DFT results

compound, space group, method, 4p orbital population per Ge atom (occupied states), normalized first moment of the occupied Ge 4p projected density of states about E_F [eV]
Ag4Au4Ge, I4/mmm, DFT (r2SCAN), 3.1, -3.64